PET-OMat-S (machine-learned potential) gives a Cu-on-Ag substitution in Pd$_5$Au$_2$Ag [Pbam] (sublattice concentration 1/4) a substitutional energy of 0.0 eV.